DFT results

compound & space group & system & method & remark & result \\
\hline
MgCdSSe & P3m1 & +3% biaxial strain in the (0001) plane, other dimensions held & DFT-PBEsol & doubtful & average ε$_{∞}$ 5.552; mean long-wavelength refractive index 2.356 \\
Rh2Cu3 & R-3m & +1% biaxial strain in the (0001) plane & optB88-vdW & - & theoretical energy band gap 0.00 eV \\
orthorhombic Zr$_{3}$NiO & Cmcm, orthorhombic & +2% (001) biaxial strain & DFT-PBEsol & without LO-TO splitting & highest-frequency Γ mode without LO–TO splitting 418 cm^-1 \\
orthorhombic Cs$_{2}$KNaOI$_{2}$ & Immm, orthorhombic & -1.2% (001) biaxial strain & B3LYP+SOC & - & theoretical energy band gap 3.19 eV \\
monoclinic WAlSe$_{4}$ & C2/m, monoclinic & - & PET-MAD-S 1.6 (machine-learned potential) & - & Hill-averaged shear modulus G$_{H}$ 38.39 GPa; E$_{VRH}$ 94.80 GPa; ν (Hill average) 0.235; speed of sound (longitudinal, polycrystalline) 4.065 km s⁻¹; shear sound speed (polycrystalline) 2.393 km s⁻¹; Debye temperature derived from elastic moduli 282.9 K \\
cubic Mg$_{2}$ScZn & F$\bar{4}$3m, cubic & - & DFT-PBEsol & - & theoretical energy band gap 0.00 eV \\
tetragonal LaAu$_{4}$ & I4/mmm, tetragonal & - & vdW-DF-cx & - & ΔE$_{f}$ -0.53 eV atom⁻¹ \\
Co2B & I4/mcm & - & RPA@PBEsol & doubtful: it includes the strain energy of another functional's geometry & ΔE$_{f}$ -0.16 eV atom⁻¹ \\
tetragonal BaNiPF & P4/nmm, tetragonal & +1.6% biaxial (001) strain at constant perpendicular cell length & r2SCAN+SOC & - & density of electronic states g(E) within roughly 0.2 eV on either side of the Fermi level 0.374 states/eV per atom; strain energy per atom 4.327 meV atom⁻¹; ⟨σ$_{∥}$⟩ (tension positive) 2.355 GPa \\
orthorhombic Li$_{3}$TlI$_{4}$ & Cmmm, orthorhombic & - & DFT-r2SCAN & - & mass per unit volume 4.752 g/cc; mean nearest-neighbour distance 3.083 Å; unit-cell parameter a 9.116 Å; b-axis lattice constant 12.73 Å; c-axis length 4.413 Å; average bond length from Li to its 6 closest atoms 3.118 Å \\
Pd4GeSi & P4mm & - & DFT-r2SCAN & - & ΔE$_{f}$ -0.55 eV atom⁻¹ \\
orthorhombic Sc$_{3}$NiCu$_{2}$ & Cmmm, orthorhombic & at 6 gigapascals & DFT-PBEsol & - & volume 15.3 Å3/atom \\